Simulation summary

Within HSE, a Be substitutional on Si (Be$_\text{Si}$) in 4H-carborundum (4H polytype, charge 0, spin 1, on the hexagonal site of Si, about Cs symmetry, nucleus: C with 4 Si at 1.89 to 1.91 Å, 3.01 Å from the atom with the most spin, mean of 2 alike) is found to have an A$_{iso}$(¹³C) of 4.85 MHz, a b(¹³C) (where A∥ = a + 2b) of 3.55 MHz, an atomic spin population (Voronoi partitioning) of 0.064 electrons, an atomic s spin population ρ$_{s}$ (PAW sphere) of 0.003 electrons and a site-projected net spin of p character (PAW sphere) of 0.039 electrons.